* Li-Hg compound LiHg3 in P63/mmc, neutral B interstitial defect (B_i), under +1.2% of biaxial strain in the (0001) plane, 24-atom cell: PBE+D3 N(E) within ~0.4 eV of EF 0.297 states/eV per atom